Simulation summary

Within PBE+D3(BJ), CsAgFCl [P4/mmm] (remark: doubtful: it includes the strain energy of another functional's geometry) is found to have a heat of formation of -1.3 eV/atom.